| Crystal | System | Method | Remark | Mean ICOHP of the intact back bonds to Ag before the modification (surface Ag bonded to 2 O of the added atoms) [eV] | Mean ICOHP of the intact back bonds to Ag after the modification (surface Ag bonded to 2 O of the added atoms) [eV] |
|---|---|---|---|---|---|
| Ag(100) surface carrying 6.0 adsorbed oxygen atoms per nm², with no termination before adsorption | 1.33 nm² surface cell | r2SCAN+rVV10 | from a provisional projection | -0.65 | -0.44 |